Computed values

Be4I5Br3 [P1] was studied in r2SCAN+D3(BJ), where its electron band mass equals 0.87 m_0.

Within DFT-PBEsol, GaAlO3 [R3c] (-0.5% uniaxial strain along [0001]) is found to have an electron band mass of 0.33 m_0.

Within DFT-PBEsol, ditantalum pentoxide [Cmmm] (+1.6% biaxial strain in the (001) plane, other dimensions held) (remark: doubtful) is found to have an electron band mass of 0.38 m_0.

Within DFT-PBE, SnSi11 [Cm] (-0.75% uniaxial strain along [001]) (remark: doubtful) is found to have an electron band mass of 0.28 m_0.